First-principles data

Compound  Space group  Functional  Result  experimental value
Ge3N4  I-43d  PBE  ρ_calc 5.544 g cm⁻³; nearest-neighbor distance averaged over all atoms 1.872 Å; lattice parameter a 6.898 Å; d_min(Ge–any atom) 1.872 Å  Ge3N4 (rhombohedral, R-3): density = 5.29 g/cm³ (X-ray)
chalcopyrite silver gallium diselenide  -  r²SCAN  ρ_calc 5.599 g cm⁻³; nearest-neighbor distance averaged over all atoms 2.480 Å; lattice parameter a 6.011 Å; lattice parameter c 11.02 Å; average distance from the Se site to its 4 nearest neighbors 2.537 Å  density = 5.84 g/cm³ (chalcopyrite, X-ray), a = 5.985, c = 10.9 Å (chalcopyrite, 298 K)
wurtzite zinc(II) oxide  -  PBEsol  ρ_calc 5.730 g cm⁻³; nearest-neighbor distance averaged over all atoms 1.970 Å; lattice parameter a 3.231 Å; lattice parameter c 5.216 Å; average distance from the Zn site to its 4 nearest neighbors 1.971 Å  density = 5.606 g/cm³ (zincite), a = 3.24, c = 5.18 Å (wurtzite)
NbAl  I41/amd  PBE  ρ_calc 5.879 g cm⁻³; nearest-neighbor distance averaged over all atoms 2.787 Å; lattice parameter a 3.941 Å; lattice parameter c 8.722 Å; average distance from the Nb site to its 12 nearest neighbors 2.888 Å  -
CuZnO2  P3m1  PBEsol  ρ_calc 5.837 g cm⁻³; nearest-neighbor distance averaged over all atoms 1.941 Å; lattice parameter a 3.179 Å; lattice parameter c 15.69 Å; average distance from the Cu site to its 4 nearest neighbors 1.947 Å  -
Lu2FeGa8  P4/mmm  PBE  ρ_calc 8.255 g cm⁻³; nearest-neighbor distance averaged over all atoms 2.733 Å; lattice parameter a 4.188 Å; lattice parameter c 11.05 Å; average distance from the Fe site to its 8 nearest neighbors 2.461 Å  a = 4.195, c = 11 Å (Ho2CoGa8 type)
Cd2PCl  P3m1  PBE  ρ_calc 4.117 g cm⁻³; nearest-neighbor distance averaged over all atoms 2.567 Å; lattice parameter a 4.362 Å; lattice parameter c 7.128 Å; average distance from the P site to its 4 nearest neighbors 2.515 Å  -
LiPd4HgAl2  R-3m  PBEsol  ρ_calc 9.767 g cm⁻³; nearest-neighbor distance averaged over all atoms 2.564 Å; lattice parameter a 4.255 Å; lattice parameter c 22.36 Å; average distance from the Hg site to its 14 nearest neighbors 2.949 Å  -